Simulation summary

## H2 adsorbed on Ru(0001) precovered with 2.9 PF3 per nm², 1.02 nm² cell
optB88-vdW//rev-vdW-DF2 results
remark: the same calculation in rev-vdW-DF2 missed its lab check on clean surfaces; it may split as it lands
adsorption energy relative to that on the clean surface (positive = destabilized): -0.02 eV

## zircon (ZrSiO4), hydrogen-yttrium pair (H_i–Y_Zr), charge -1, spin 1/2, about C1 symmetry, nucleus: Y with 8 O at 2.22 to 2.50 Å, part of the defect, 3.74 Å from the atom with the most spin
hybrid DFT (HSE06) results
remark: this charge is never the stable one
site spin magnetisation (Voronoi-cell integration): 0.000 electrons

## magnesium aluminate spinel, tungsten incorporated on the aluminum sublattice (W_Al), under the most favourable growth conditions for the dopant, Δμ_W = 0 eV and Δμ_Al = -3.42 eV relative to the elemental phases
r²SCAN with HSE06 band edges results
remark: an unsure finite-size correction; not checked against measurements
defect formation energy of the +3 charge state for EF at the valence band edge: -6.40 eV

## Br-adsorbed Ag(111) (θ = 4.6 Br/nm², initially adsorbate-free surface), reaction HBr(g) → Br(surface) + 1/2 H2(g), 0.86 nm² supercell
RPBE//r²SCAN+rVV10 results
remark: r2SCAN+rVV10 missed its lab check
avg. reaction energy, zero to current coverage: -0.69 eV

## amorphous multicomponent oxide with In, Ga and Zn cations in a mole ratio of 2:1:3, O atom (bonded to 1 In, 1 Ga and 1 Zn at 1.81 to 2.12 Å), quenched, defect-free, sample ID 5
LAK on r²SCAN geometries results
remark: such values missed their lab check; a learned potential made the glass
¹⁷O quadrupolar coupling constant C_Q: 3.84 MHz

## α-cristobalite SiO2(101) surface with 2.4 OSi(CH3)3 and 2.4 OH groups per nm², C atom (in a molecule with no bond to the surface; bonded to N and 3 C; one of 2 alike) of intact adsorbed W(NtBu)2(NMe2)2, coverage 0.61 × 10¹⁴ cm⁻²
HSE06 ΔSCF on r²SCAN+rVV10 geometries results
remark: not checked against measurements; one of several forms of this termination
core-level C 1s binding-energy shift (relative to C bonded to N and 3 C in gaseous W(NtBu)2(NMe2)2): -0.58 eV

## amorphous In-Ga-Zn oxide (In:Ga:Zn = 5:1:3), Zn atom (bonded to 5 O; 2.69 Å from the defect) at interstitial H (charge -1; as H on metal; nearest metals In at 1.8 Å, In at 2.0 Å, Zn at 2.5 Å, Zn at 2.7 Å and In at 2.9 Å)
DFT (r2SCAN) results
remark: not checked against measurements; a learned potential made the glass; usually not the lowest form at this charge; without the cell's charged background, about 0.2 eV higher per unit of positive charge; with the core hole its sign may differ
Zn 1s BE shift (initial state only) vs. mean Zn BE of the defect-free film: -0.20 eV
initial-state zinc 1s core-electron binding energy minus that of the same atom without the defect: 0.07 eV

## Al(acac)(CH3)* → Al(CH3)* + acac* on Pt(111), acac: acetylacetonate
harmonic transition-state theory on optB88-vdW//rev-vdW-DF2 results
remark: the same calculation in rev-vdW-DF2 missed its lab check on barriers; DFT didn't follow the whole path
200 °C forward rate constant, log10(k/s⁻¹): -2.0
300 °C forward rate constant, log10(k/s⁻¹): 0.7
400 °C forward rate constant, log10(k/s⁻¹): 2.7
log10 of the backward rate constant in site⁻¹ s⁻¹ at 300 °C and unit coverages: 12.3

## isolated Hf atom on substrate-free 1H-NbS2 single layer with a through-thickness S divacancy, one S atom missing from each face at the same lateral site, initial adsorption site, periodic layer of 46 atoms per supercell
rev-vdW-DF2 results
work function on the side with the atom: 5.40 eV

## 4H-silicon carbide, defect pair of vanadium incorporated on the silicon sublattice and boron incorporated on the silicon sublattice, 4H polytype, charge -1, spin 1/2, on the hexagonal site of Si and the quasi-cubic site of Si, about C1 symmetry, nucleus: V with 4 C at 1.95 to 2.02 Å, part of the defect and with the most spin
r²SCAN on HSE06 geometries results
remark: transition-metal guests' couplings missed their lab check; the orbital term is left out, and may be large
A_iso(⁵¹V): -11.6 MHz
dipolar ⁵¹V hyperfine coupling T (A∥ = a_iso + 2T): -75.8 MHz

## cubic zirconium nitride in Fm-3m, rhenium incorporated on the zirconium sublattice (Re_Zr)
PBEsol on r²SCAN geometries results
remark: not checked against measurements
defect formation energy of dissolved Re, chemical potentials fixed by bulk Re and bulk Zr: 4.96 eV

## amorphous multicomponent oxide with In, Ga and Zn cations in a mole ratio of 1:2:1, O atom (bonded to 1 In and 2 Ga; 2.69 Å from the defect) at an O vacancy (charge +2; the missing O was bonded to 1 In, 1 Ga and 2 Zn; nearest metals Ga at 2.5 Å, In at 2.6 Å, Zn at 2.6 Å, Zn at 3.4 Å and Ga at 3.5 Å)
DFT (r2SCAN) results
remark: such values missed their lab check; a learned potential made the glass
¹⁷O quadrupolar coupling constant C_Q: 4.65 MHz
η (EFG): 0.41

## Ni2Al3 in P-3m1, interstitial Br, most stable site, Br taken from Br2 gas
PBEsol on rescaled r²SCAN geometries results
remark: not checked against measurements; the lowest interstitial has a host atom off its site, which may take a high barrier to reach
dissolution energy neglecting zero-point vibrations: 2.85 eV
solution energy including r2SCAN zero-point energy: 2.87 eV

## bare (0001) surface of θ-TaN ending in an Ta layer, ordered monolayer of the carboxylic acid C11H5F17O2 (R-COOH → RCOO* + ½ H2, R = 1H,1H,2H,2H-perfluorodecyl), 3.36 molecules per square nanometre, with 1 in the computational cell
BEEF-vdW on rev-vdW-DF2 geometries results
remark: this kind of calculation missed its lab check; such changes were mostly too negative; a carboxylate has bent over, and binds through its carbon too
work function difference (coated minus uncoated): -0.38 eV

## GaAs(110) (clean surface), C atom (bonded to H and 2 C; C-C 1.38 to 1.43 Å) of intact adsorbed Pt(MeCp)Me3, coverage 0.74 × 10¹⁴ cm⁻²
HSE06 ΔSCF on r²SCAN+rVV10 geometries results
remark: not checked against measurements; partly dissociated, with a bond stretched by over 18%
core-level C 1s binding-energy shift (relative to C bonded to H, 2 C and Pt in gaseous Pt(MeCp)Me3, 1.41, 1.43 and 2.33 Å from its heavy neighbours): -1.24 eV

## monoclinic hafnium oxide, nickel interstitial defect (Ni_i), overall spin moment 1 μB when the defect charge is +1, 0 μB when it is 0
HISS results
remark: a lower electronic state was found; such values missed their lab check
vertical photoionization energy for electron emission from charge state 0: 2.96 eV

## additional iron atom in the amorphous Al2O3 matrix, in the 0 charge state, mean over the most stable site of each cell
DFT (r2SCAN) results
remark: this method missed its lab check; a learned potential made the glass
nearest-neighbour distance from Fe: 1.97 angstrom

## reaction Sc(Me-amd)Cp2* → Sc(Me-amd)(Cp)* + (Cp)* on Al/Sc-terminated Al3Sc(111), Me-amd: N,N'-dimethylacetamidinate
harmonic transition-state theory on optB88-vdW//rev-vdW-DF2 results
remark: the same calculation in rev-vdW-DF2 missed its lab check on barriers; no saddle, as the path falls straight to the products
200 °C forward rate constant, log10(k/s⁻¹): 9.7
300 °C forward rate constant, log10(k/s⁻¹): 9.9
400 °C forward rate constant, log10(k/s⁻¹): 10.0
log10 of the backward rate constant in site⁻¹ s⁻¹ at 300 °C and unit coverages: 0.1
log10 of the reactive sticking probability at 300 °C: 0.0

## metathesis reaction TiHBr3 + SiH4 → TiH2Br2 + SiH3Br in the gas phase
ωB97M-V//ωB97X-D3(BJ) results
remark: not checked against measurements; the saddle lies below the separated products
singlet TS enthalpy relative to isolated reactants (T = 298 K): 93.1 kJ/mol

## reaction TiF4(g) + 4 SiH3CH3(g) → TiSi2(s) + 2 SiF2(g) + 4 H2(g) + 4 CH4(g)
ωB97M(2) with measured sublimation enthalpies and rev-vdW-DF2's formation energy of the solid results
remark: the same calculation in ωB97M-V missed its lab check
change in enthalpy on reaction, ΔH, at 298 K: 0.07 eV

## AlN(10-10) (clean surface), C atom (in C12H10Co2O6; bonded to O and Co, and to N of the surface; one of 2 alike) of reacted dicobalt hexacarbonyl tert-butylacetylene (rearranged), coverage 0.59 × 10¹⁴ cm⁻²
PBEsol ΔSCF on r²SCAN+rVV10 geometries results
remark: its lab check passed, but had no case like this; other products may be lower; less sure, as electrons probably drifted into a level that the hole pulls down
EB(C 1s) (adsorbate-free surface E_vac = 0, calibrated to one experimental line): 292.05 eV

## aqueous [WO2(C4H4O5)(OH)]⁻ ion, distorted octahedral, singlet, ligand bound by 1 alcohol O and 2 carboxyl O, protonated at carboxyl O; ligand, in any protonation state: L-malate
ωB97M-V/SMD//B3LYP-D4 with no outer waters results
highest occupied orbital eigenvalue εH: -9.929 eV
LUMO energy level (E_LUMO, potentially a diffuse state): 0.874 eV
solvation energy ΔE_solv in implicit solvent: -302.2 kJ/mol
μ (center-of-mass origin): 9.26 D

## clean InP(001)-2×4 with mixed dimers, reaction Sb2(g) → Sb2* (adsorption of a growth species), 2.77 nm² cell
rev-vdW-DF2//r²SCAN+rVV10 results
remark: not checked against measurements; a bond of the slab itself opens
adsorption energy (negative if bound): -3.08 eV

## gaseous Ni(OH)(hfac), name: (hexafluoroacetylacetonato)(hydroxo)nickel
ωB97M-V//ωB97X-D3(BJ) results
GS spin multiplicity: 3

## amorphous In-Ga-O with In:Ga = 1:5, In atom (bonded to 6 O; 3.18 Å from the defect) at interstitial H (charge -1; as H on metal; nearest metals Ga at 1.6 Å, Ga at 2.3 Å, Ga at 2.4 Å, Ga at 2.9 Å and In at 3.2 Å)
DFT (r2SCAN) results
remark: not checked against measurements; a learned potential made the glass; usually not the lowest form at this charge; without the cell's charged background, about 0.2 eV higher per unit of positive charge; with the core hole its sign may differ
In 1s BE shift (initial state only) vs. mean In BE of the defect-free film: 0.07 eV
initial-state indium 1s core-electron binding energy minus that of the same atom without the defect: 0.14 eV

## amorphous Ga-Zn-O with Ga:Zn = 1:5, O atom (bonded to 4 Zn; 3.58 Å from the defect) at an O vacancy holding one H (charge +1; as H on metal; the missing O was bonded to 2 Ga and 1 Zn; nearest metals Ga at 1.9 Å, Ga at 2.0 Å, Zn at 2.6 Å, Zn at 3.0 Å and Zn at 3.4 Å)
LAK on r²SCAN geometries results
remark: such values missed their lab check; a learned potential made the glass
¹⁷O quadrupolar coupling constant C_Q: -1.43 MHz

## sapphire (alumina), hydrogen-gallium pair (H_i–Ga_Al), charge 0, spin 1/2, about C3 symmetry, nucleus: Al with 6 O at 1.85 to 1.98 Å, 3.67 Å from the atom with the most spin, mean of 3 alike, the lower in isotropic coupling's size of 2 such
DD-PBE0 on HSE06 geometries results
remark: this charge is never the stable one; the isotropic part lacks core polarization
isotropic ²⁷Al HFCC: 1.73 MHz
²⁷Al anisotropic hyperfine constant b (A∥ = a + 2b): 0.56 MHz

## (0001)-oriented β-Si3N4 covered by OH and NH species at respective areal densities of 6.0 and 6.0 per nm², etch step (*N)2(*NH)Si(OH) + HF(g) + NH3(g) → (*N)(*NH)SiF(OH) + *NH + NH3(g) (HF breaking the Si-N back bond (to *N), with NH3 as the proton's relay), cell area 1.50 nm²
r²SCAN+rVV10 results
remark: not checked against measurements; the surface is metastable, as it has a lower form
ΔE (separated reactants → separated products): -0.15 eV
overall reaction energy at the best site identified (reactants and products both separated): -0.35 eV
energy of reaction from infinitely separated reactants to surface-bound products prior to desorption: -0.51 eV

## near-interface V_Al, Si3N4 on the polar faces of Al0.25Ga0.75N, 3.2 Å into the Al0.25Ga0.75N from interface 1, the metal face, (0001), of Al0.25Ga0.75N against Si3N4, site bonded to 4 N
hybrid DFT (HSE06) results
remark: one site in one model; the defect moves or rebonds away from this site; this method missed its lab check
energy of the 0/-1 transition level relative to the valence-band edge of Al0.25Ga0.75N: 1.42 eV
thermodynamic transition level (0/-1), energy below the conduction band edge of Al0.25Ga0.75N: 2.30 eV
0/-1 CTL referenced to the VBM of amorphous Si3N4: 0.64 eV
separation between the amorphous Si3N4 conduction-band edge and the 0/-1 trap level, EC − Et: 3.81 eV
energy of the -1/-2 transition level relative to the valence-band edge of Al0.25Ga0.75N: 1.82 eV
thermodynamic transition level (-1/-2), energy below the conduction band edge of Al0.25Ga0.75N: 1.90 eV

## the gas-phase ion-pair formation e⁻ + Nb(CF3)Cl4 → Nb(CF3)Cl3⁺ (rearranged) + Cl⁻ + e⁻
B2GP-PLYP-D3(BJ)//ωB97X-D3(BJ) results
remark: not checked against measurements
thermodynamic threshold energy at 0 K: 7.71 eV

## S in place of one Ni atom 5.0 Å below the Ni/Si-terminated NiSi(010) surface, axes b < a < c
r²SCAN+rVV10 on rescaled rev-vdW-DF2 geometries results
remark: the same calculation in rev-vdW-DF2 missed its lab check on pure metals
substitutional incorporation energy of S from H2S gas, with H2 released and the displaced Ni placed in ferromagnetic solid Ni: 3.55 eV

## bare Mo(110), band of the antisymmetric C-H stretch of CH3 bonded to Pt (2 modes per cell) at the reacting site after the step Pt(MeCp)Me3 → Pt(MeCp)Me2* + Me*, 1.1 nm² cell
rev-vdW-DF2 results
remark: such values missed their lab check in r2SCAN+rVV10; other bonds also changed, which the equation doesn't show; the product may have lower forms
mean harmonic wavenumber weighted by IR intensity: 3018 cm-1